DFT results

[HSE06] ordered Ge1.5Si1.5N4 (Imm2, No. 44): calculated smallest direct gap = 3.334 eV
[HSEsol] ordered Ge0.25Si0.75O2 (Cmmm, No. 65): calculated smallest direct gap = 5.752 eV
[PBEsol+U] dolomite-type C2CdMgO6: calculated smallest direct gap = 4.615 eV
[GW (G₀W₀@PBE)] ordered Ga0.5Al0.5N (P3m1, No. 156), lattice fixed to that of InAlN2: calculated smallest direct gap = 2.256 eV